First-principles data

When ordered Mg0.5Zn0.5Te0.5Se0.5 (space group R3m, #160) is calculated with AMSET without the carriers' screening of phonons (r2SCAN's bands fitted to HSE06's, with spin-orbit coupling), the μe (AMSET, 900 K) is 67 cm² V⁻¹ s⁻¹, the maximum n-type power factor at 900 K (AMSET) is 5.5 μW/(cm K²), the AMSET thermopower at n = 10¹⁹ cm⁻³ and T = 900 K is -222 μV K⁻¹, the maximum figure of merit zT under electron doping at 900 K using an assumed lattice thermal conductivity is 0.34, the AMSET electron mobility along the second-best axis at 900 K is 67 cm² V⁻¹ s⁻¹ and the Fröhlich scattering rate for electrons in the pristine material at 900 K is 130.6 per ps.
We ran linear response in r2SCAN on Sc3ZrN3 (space group C2/m, #12) (spin-orbit: if heavy) and found that its electron-phonon coupling strength is 0.35.